Crystal	Symmetry	System	Method	Remark	Theoretical max. energy gap near E$_F$ [eV]	Theoretical E$_{LUMO}$ − E$_{HOMO}$ [eV]	experimental value
Pb8S5Se3	Pm	-	MS0	-	0.588	0.588	-
gallium aluminum arsenide (GaAl$_5$As$_6$)	C222	-	evGW0@r²SCAN	-	1.729	1.729	-
rhombohedral KNbO3	R3m	Ca substituting for Nb, 1 in 7	PBEsol	doubtful: the cell isn't fully relaxed	2.572	0.000	-
magnesium cadmium zinc sulfide (Mg$_2$CdZnS$_4$)	P3m1	Ga substitutional on Cd (site 2 of 2), 1 in 6	HSE06	-	2.219	0.000	-
CaMnGe2O7	C2	Cl substituting for O (site 2 of 4), 1 in 21	PBEsol+U	-	0.950	0.950	-
cubic La2O3	Ia-3	-	HSE06	-	4.990	4.990	La2O3 (C-form, Ia-3): optical gap = 5.6 eV (film, onset of strong absorption, UV absorption edge)
pyrite-type PdN$_2$	Pa-3	-	HSEsol	-	0.294	0.294	-
W$_2$S$_3$Te	-	vanadium substitutional on W (next to 5 S and 1 Te) in a sheet, 1 in 12	LDA	doubtful: the moment doesn't fit the electron count, so bands are partly filled on this k-mesh	1.234	0.000	-
Rb2AsH	Cmcm	-	DD-RSH-CAM	-	2.562	2.562	-
SnPSe3	P21/c	Si substituting for Sn, 1 in 8	HSE06	-	2.350	2.350	undoped SnPSe3 (P21/c): band gap = 1.73 eV (single crystal)
In$_2$Al$_4$AsSb$_5$	P1	-	PBEsol	-	0.324	0.324	-
magnesium vanadium oxide (MgVO$_2$)	I4$_1$/amd	-	BLYP	-	0.318	0.318	-